Calculated properties

| Compound | System | Functional | Remark | ΔE of ligand uptake [eV] |
|---|---|---|---|---|
| F-terminated m-HfO₂(1̄11) (18.3 F nm⁻²) | reaction Hf(C2H5)2* + F* + Zn(C2H5)2(g) → Hf(C2H5)3* + ZnF(C2H5)(g) at a top Hf atom (originally bonded to 6 F; already out on the surface, 6.3 Å from its lattice site), rebuilt surface, 1.31 nm² simulation cell | r2SCAN+rVV10 | not checked against measurements; the surface has many rebuilt forms, and lower ones may exist; the surface is metastable, as it has a lower form | 1.29 |
| (100) surface of β-ZrF₄ with one ZrF₄ unit added | reaction ZrH* + F* + H2(g) → ZrH2* + HF(g) at the added Zr atom (originally bonded to 6 F), in-plane supercell area: 1.54 nm2 | HSE06-D3(BJ)//r2SCAN+rVV10 | not checked against measurements | 1.71 |